Crystal & Case & Functional & Remark & Fraction of the added charge held by layer 1 from the bottom with the stack doped to 3×10¹³ holes per cm² & Fraction of the added charge held by layer 2 from the bottom with the stack doped to 3×10¹³ holes per cm² & Fraction of the added charge held by layer 1 from the bottom with the stack doped to 1×10¹³ holes per cm² & Fraction of the added charge held by layer 2 from the bottom with the stack doped to 1×10¹³ holes per cm² & Fraction of the added charge held by layer 1 from the bottom with the stack doped to 0.3×10¹³ holes per cm² & Fraction of the added charge held by layer 2 from the bottom with the stack doped to 0.3×10¹³ holes per cm² \\
\hline
a parallel bilayer of InSe in AbbA BccB stacking & sites lettered from the bottom, anions in capitals, doped by two symmetric gates, carriers at 300 K, atoms held fixed & rev-vdW-DF2 with spin-orbit coupling & not checked against measurements & 0.50 & 0.50 & 0.50 & 0.50 & 0.50 & 0.50 \\